amorphous In2O3, In atom (bonded to 4 O; to 5 O without the defect; 2.58 Å from the defect) at an O vacancy (charge 0; the missing O was bonded to 4 In; nearest metals In at 1.8 Å, In at 2.0 Å, In at 2.6 Å, In at 3.0 Å and In at 3.7 Å) by DFT-r2SCAN (remark: such values missed their lab check, which had only other elements; a learned potential made the glass; it may ionize in a larger cell) => quadrupole coupling C_Q of ¹¹⁵In 287 MHz, field-gradient asymmetry η 0.83